{"compound": "spinel Cr2S4Zn", "space_group": "Fd-3m, No. 227", "method": "r2SCAN", "enthalpy of formation [eV atom⁻¹]": -1.07}